DFT results

HfTi2Ga in P4/mmm by r2SCAN => absorption of a small sphere in water (400 to 700 nm) 15 μm²/μm³, absorption of a small sphere in water (700 to 1350 nm) 4.4 μm²/μm³
Ca3Cd2Tl in Cmmm by r2SCAN => absorption of a small sphere in water (400 to 700 nm) 31 μm²/μm³, absorption of a small sphere in water (700 to 1350 nm) 6.9 μm²/μm³
ZrNbMo in I4mm by r2SCAN => absorption of a small sphere in water (400 to 700 nm) 10 μm²/μm³, absorption of a small sphere in water (700 to 1350 nm) 4.8 μm²/μm³
TaNb3W4 in Pmmm by r2SCAN => absorption of a small sphere in water (400 to 700 nm) 13 μm²/μm³, absorption of a small sphere in water (700 to 1350 nm) 4.2 μm²/μm³